Simulation summary

Rb4SSe in P4/mmm, neutral S vacancy, 48-atom cell, from the pure elements by optB88-vdW (remark: doubtful: it includes the strain energy of another functional's geometry) → formation enthalpy 4.81 eV
AuLaO in P4/nmm, No. 129, (101) facet, 14.1 Å thick layer by r2SCAN → electron affinity (EA) 3.41 eV
AuCu2In4 in C2/m, No. 12 by r²SCAN+SOC → formation energy from the elements -0.13 eV atom⁻¹
Ta4In in I4/m, (001) surface, 6.9 Å film by r2SCAN → electronic density of states near the Fermi level (within about 0.2 eV) 0.766 states/eV per atom
Al2InP2Sb in P3m1, No. 156, (11-20) facet, 6.1 Å thick layer by LDA → electron affinity (EA) 4.95 eV
As2PtRb4 in R-3m, No. 166, (11-20) facet, 5.8 Å thick layer by r2SCAN → electronic density of states near the Fermi level (within about 0.2 eV) 1.115 states/eV per atom
FeNb2 in I4/mmm, No. 139, (100) facet, 4.7 Å thick layer by r²SCAN+rVV10 → electron work function 3.98 eV
shandite-type Pb2Pd3Se2, Sn at the Pb position (Sn_Pb) (6-fold site), 1 in every 8 substituted by TM → electronic density of states near the Fermi level (within about 0.4 eV) 0.385 states/eV per atom
Cr4V3 in R-3, No. 148, Ta at the vanadium position (Ta_V), 1 in every 12 substituted by r²SCAN+SOC → electronic density of states near the Fermi level (within about 0.4 eV) 0.857 states/eV per atom
Ga3Ge3La2Pt2 in C2, No. 5 by LDA (remark: doubtful: it includes the strain energy of another functional's geometry) → formation energy from the elements -0.85 eV atom⁻¹
AuCsSeTe2 in C2/c, No. 15, neutral Cs vacancy (V_Cs), 40 atoms per supercell, pure elements as reference by WC (remark: doubtful: it includes the strain energy of another functional's geometry) → formation enthalpy 3.42 eV
Cu2Sc2Sn in P4/mbm, No. 127, (101) facet, 7.8 Å thick layer by HSE12s → electronic density of states near the Fermi level (within about 0.2 eV) 0.448 states/eV per atom